First-principles data

| Crystal | Symmetry | Method | Remark | Result |
|---|---|---|---|---|
| BaMnAu₂ | No. 123 | PBEsol | - | unit cell dimension a 3.431 Å; c-axis lattice parameter 7.486 Å; crystallographic density D_x 11.05 g/cm³; average nearest-neighbor distance 2.941 Å; d_min(Au–first shell) 2.795 Å; first-shell Au bond distance (max.) 2.800 Å |
| SnCrO₅ | No. 6 | r2SCAN | doubtful: it includes the strain energy of another functional's geometry | formation energy -1.47 eV per atom |
| ordered Zr₀.₅Hf₀.₅Mo₂N₃ | No. 164 | SevenNet-0 (machine-learned potential) | - | lowest optical-branch frequency at the BZ center (negative for an imaginary mode) 48.50 cm⁻¹ |
| Cd6HgTe7 | R3m | PBE | - | unit cell dimension a 4.686 Å; c-axis lattice parameter 80.26 Å; crystallographic density D_x 5.772 g/cm³; average nearest-neighbor distance 2.867 Å |